First-principles data

When a Hf atom (bonded to 5 O at 2.03 to 2.49 Å and 1 W at 3.23 Å; 2.7 Å into the monoclinic HfO2(010) from the electrode's outer plane) in a stack of monoclinic HfO2(010) between W(110) electrodes is calculated with LAK ΔSCF on r2SCAN geometries (remark: atoms' shifts narrowly missed their lab check; one small model of the interface; a final state screened by an electron from the metal, up to 1 eV under the poorly screened one; the oxide's binding energies are probably too high), the ΔBE (Hf 4f, Fermi-referenced solid minus vacuum-referenced HfF4 gas) is -9.13 eV. When a Hf atom (bonded to 6 O at 1.95 to 2.26 Å; 3.1 Å into the amorphous HfO2 from the electrode's outer plane) in a stack of Ti3AlC(001)–amorphous HfO2–Ti3AlC(001) junction is calculated with r2SCAN ΔSCF (remark: atoms' shifts narrowly missed their lab check; one small model of the interface; the stack's own moments are left out; a final state screened by an electron from the metal, up to 1 eV under the poorly screened one; the oxide's binding energies are probably too high), the ΔBE (Hf 4f, Fermi-referenced solid minus vacuum-referenced HfF4 gas) is -8.16 eV.